First-principles data

Formula  Symmetry  Functional  Remark  Calculated minimum direct band gap [eV]  experiment
ScGeSbSe4  #67  SCAN  doubtful: the gap is so narrow that the bands may be crossed or inverted  0.044  -
Cu2O  Pn-3m  DFT (PBEsol)  -  0.494  band gap 2.2 eV (0 K)
SiC (silicon carbide)  #156  HSE06@PBE  -  3.900  SiC (3C, F-43m): smallest direct gap 6.0 eV (298 K)
In3GaSe3S  #156  r2SCAN meta-GGA  -  0.898  -